According to HSE06+D3(BJ)-ATM, a (100)-oriented surface of Ga5P2As2Sb (Imm2) (8.0 Å thin film) has a computed bandgap of 1.26 eV.
At the HSE06 level, InAlN2 (R-3m) shows a computed bandgap of 3.35 eV. Measurements on Al0.5In0.5N (alloy, wurtzite, P63mc) find an optical gap of 2.56 eV (film, sputtered on sapphire, degenerate n-type 10^20-10^21 cm-3, Burstein-Moss shifted).
According to r2SCAN, a neutral K-site vacancy in perovskite MgKF3 (Pm-3m) (40-atom host supercell) has a mean outward relaxation of the nearest neighbours around the defect of 0.071 Å and a maximum host-atom displacement of 0.071 Å.
At the PBEsol level, a (110)-oriented surface of NiPdMn2 (P4/mmm) (6.1 Å thin film) shows a work function of 4.65 eV.
At the PBEsol level, AlInTi6C2 (P4/mmm) shows a density of states within about 0.4 eV of the Fermi energy of 0.665 states/eV per atom.
At the PBEsol level, FeMnCaAs2 (I-4m2) shows a density of states within about 0.2 eV of the Fermi energy of 0.670 states/eV per atom, a spin polarisation of the electronic states near the Fermi level of -41.72 % and a largest on-site spin moment of 2.162 μB.
At the PBE level, Sr2SnSbP2 (P4mm) shows an average volume per atom of 29.1 Å3/atom.
At the PBE level, Pb substituting for In (site 1 of 2) in In3YN4 (Pmmm) (doped with 16.7% lead) (remark: doubtful: the average over energy may be far from the value at the Fermi level itself, and can even change the other way) shows a density of states within about 0.4 eV of the Fermi energy of 0.176 states/eV per atom.